Simulation summary

GePd4 (P-1, triclinic) by revTPSS => enthalpy of formation -0.39 eV atom⁻¹
orthorhombic Nb2Ni4O9 (Pbcn, orthorhombic) by DFT-PBEsol => enthalpy of formation -1.61 eV atom⁻¹
AsBi3Te6 (R3m, rhombohedral) by DFT-r2SCAN => enthalpy of formation -0.18 eV atom⁻¹
Ge3Pt9Y2 (C2/c, monoclinic) by DFT-r2SCAN => enthalpy of formation -0.83 eV atom⁻¹
AsC3Si28 (I-43m, cubic) by B3LYP => enthalpy of formation 0.18 eV atom⁻¹
MgZnS2 (P-4m2) by DFT-r2SCAN => enthalpy of formation -1.30 eV atom⁻¹
Mn2GeO4 (Pnma) by r²SCAN+U => enthalpy of formation -2.01 eV atom⁻¹
La2SbI2 (R-3m) by r²SCAN+rVV10 => enthalpy of formation -1.65 eV atom⁻¹
BiGeNaTe3 (P3m1, trigonal) by r²SCAN+rVV10 => enthalpy of formation -0.42 eV atom⁻¹
Al7MnN16Ti8 (P-1, triclinic) by DFT-r2SCAN => enthalpy of formation -1.52 eV atom⁻¹
Sb3Zr5 (P63/mcm, hexagonal) by r²SCAN+rVV10 => enthalpy of formation -0.80 eV atom⁻¹
TeY2Zn (Cmcm, orthorhombic) by DFT-r2SCAN => enthalpy of formation -0.97 eV atom⁻¹
C2OZr4 (C2/m, monoclinic) by DFT-r2SCAN => enthalpy of formation -1.43 eV atom⁻¹
CrGe15Te8Se8 (P1) by r²SCANh => enthalpy of formation -0.10 eV atom⁻¹
Ga2OSc6 (Fm-3m, cubic) by DFT-r2SCAN => enthalpy of formation -1.04 eV atom⁻¹
Hg2ZnTeSe2 (Cmc21) by r²SCAN+rVV10 => enthalpy of formation -0.36 eV atom⁻¹
CdCs3Te3 (C2/m, monoclinic) by r²SCAN+rVV10 => enthalpy of formation -1.05 eV atom⁻¹
α-MnMoO4 by r²SCANh => enthalpy of formation -2.16 eV atom⁻¹; vs observed: formation enthalpy = -284.8 kcal/mol (298 K, solution calorimetry)
Cd4Se5Zn (R3m, rhombohedral) by DFT-HSE06 => enthalpy of formation -0.77 eV atom⁻¹
BeN4Si2Zn (Pc, monoclinic), no spin by DFT-r2SCAN => enthalpy of formation -1.15 eV atom⁻¹
O48Rh8SbSr16Ta7 (I4/m, tetragonal) by r²SCANh => enthalpy of formation -2.70 eV atom⁻¹
RhRuZr2 (Fm-3m, cubic) by DFT-r2SCAN => enthalpy of formation -0.74 eV atom⁻¹
Mg2Zn3 (R-3m) by DFT-r2SCAN => enthalpy of formation -0.14 eV atom⁻¹
As2Pd (Pa-3, cubic) by DFT-r2SCAN => enthalpy of formation -0.34 eV atom⁻¹